Simulation summary

Task: estimate the DFT (r2SCAN) result for an oxygen interstitial next to tungsten on the hafnium site (O_i–W_Hf) in monoclinic HfO2 (charge 0) (remark: such values missed their lab check, which had only other elements; the frozen core may make Hf's shifts 10 to 20% too large).
Answer: initial-state shift in Hf 4f core-electron binding energy (ΔCEBE) from its perfect-crystal value, for a single atom 2.6 Å from the defect center 0.09 eV, initial-state shift in Hf 4f core-electron binding energy (ΔCEBE) from its perfect-crystal value, for a single atom 2.7 Å from the defect center 0.45 eV and initial-state shift in Hf 4f core-electron binding energy (ΔCEBE) from its perfect-crystal value, for a single atom 4.5 Å from the defect center 0.24 eV

Task: estimate the rev-vdW-DF2 result for the band of the symmetric N-H stretch of NH2 bonded to Hf and Si (one mode per cell) at the reacting site after the step N-H* + HfCl4 → N-HfCl3* + HCl on fully passivated Si(100)-2×1 with one NH2 on each dimer atom along one side of the row and one H on each along the other (1.2 nm² cell) (remark: not checked against measurements; the product may have lower forms).
Answer: out-of-plane IR intensity per cell 4.0 km/mol